DFT results

## AuSe2Br6 in P-1, #2, at 4 GPa
r²SCAN+D3(BJ) results
density of states within about 0.2 eV of the Fermi level: 0.302 states/eV per atom

## MnBGe in P2_1/m, #11
r2SCAN meta-GGA results
density of states within about 0.2 eV of the Fermi level: 0.215 states/eV per atom

## Pd2Si in P-62m, #189, +2% biaxial (10-10) strain at constant perpendicular cell length
HSE06 hybrid DFT results
density of states within about 0.2 eV of the Fermi level: 0.171 states/eV per atom
energy relative to the unstrained cell: 13.24 meV/atom
mean in-plane stress, positive in tension: 7.096 GPa

## Ni2AgCu2Al5 in C2/m, #12
r2SCAN meta-GGA results
density of states within about 0.2 eV of the Fermi level: 0.267 states/eV per atom

## beta1-Ni3Si
DFT-LDA results
density of states within about 0.2 eV of the Fermi level: 0.520 states/eV per atom
mean Fermi velocity: 1.549 10⁵ m/s

## Hf3Ru in Pm-3n, #223
DFT (PBEsol) results
density of states within about 0.2 eV of the Fermi level: 1.162 states/eV per atom

## Ba4Ir2AuZn in P-6m2
HSE06 hybrid DFT results
density of states within about 0.2 eV of the Fermi level: 0.606 states/eV per atom

## FeCo2Ge in P4/mmm, #123, +1.6% (001) biaxial strain
r2SCAN meta-GGA results
density of states within about 0.2 eV of the Fermi level: 0.254 states/eV per atom
mean Fermi velocity: 5.878 10⁵ m/s
spin polarisation near the Fermi level: 26.52 %
largest spin moment on one atom: 3.055 μB

## Co3Pd in P-6m2, no spin
DFT-LDA results
density of states within about 0.2 eV of the Fermi level: 3.082 states/eV per atom
mean Fermi velocity: 1.611 10⁵ m/s

## LuCu4 in I4/m, #87
r2SCAN meta-GGA results
density of states within about 0.2 eV of the Fermi level: 0.307 states/eV per atom
shear modulus (Hill average): 30.72 GPa
Young's modulus (Hill average): 84.45 GPa
elastic constant C11: 168.2 GPa
elastic constant C12: 88.04 GPa
elastic constant C13: 102.7 GPa

## MnCu4S5 in I-4, #82
r2SCAN meta-GGA results
density of states within about 0.2 eV of the Fermi level: 0.784 states/eV per atom
spin polarisation near the Fermi level: 10.91 %
largest spin moment on one atom: 3.703 μB

## NbCo2NiSi5 in P3m1, #156
HSE06 hybrid DFT results
density of states within about 0.2 eV of the Fermi level: 0.159 states/eV per atom